Calculated properties

r2SCAN run on cubic IrAl (space group Pm-3m), Cd diffusion via vacancies, Al-site substitutional–vacancy pair, vacancy also on the Al site finished: QTAIM charge of Cd in the ground-state configuration = 0.52 e, μ(Cd) in the lowest-energy state = 0 μ_B, relaxation volume in the lowest-energy state = -1.1 Å^3, shortest Cd–Ir interatomic distance in the most stable configuration = 2.67 Å, shortest Cd–Al interatomic distance in the most stable configuration = 2.97 Å